At the DFT-r2SCAN level, monoclinic Al7 B1 N8 [No. 8] shows a formation energy of -1.5 eV atom⁻¹.
At the DFT-r2SCAN level, LiMnIrH6 [Cm] shows an atomic volume of 8 A^3/atom.